First-principles data

1. Cd4S3Se (Pmm2), +1.6% (001) biaxial strain: Stillinger-Weber (force field) (remark: without LO-TO splitting) maximum zone-center phonon frequency (no LO-TO splitting) 373 cm⁻¹